First-principles data

WNi$_2$Rh$_3$ [#65] by r2SCAN => net magnetization 0.3 μ_B/atom